Simulation summary

When the platinum titanium oxide PtTiO4 (space group No. 109) is calculated with r2SCAN, the rms vibrational amplitude of platinum along a single axis at T = 298 K is 0.047 Å, the rms vibrational amplitude of titanium along a single axis at T = 298 K is 0.070 Å and the rms vibrational amplitude of oxygen along a single axis at T = 298 K is 0.072 Å.